Simulation summary

## rutile titanium dioxide, V_Ti, charge -1, spin 1/2, about C1 symmetry, nucleus: Ti with 6 O at 1.80 to 2.37 Å, 3.23 Å from the atom with the most spin
HSE06 results
remark: this charge is never the stable one; the state is in doubt
⁴⁷Ti isotropic hyperfine coupling constant: 0.28 MHz
anisotropic HFCC b(⁴⁷Ti) in A∥ = A_iso + 2b: -0.37 MHz
e²qQ/h of ⁴⁷Ti: 30.6 MHz
η_EFG: 0.66
N↑ − N↓ in the atom's Voronoi cell: 0.000 electrons
l = 1 component of the spin population in the atom's PAW sphere: 0.001 electrons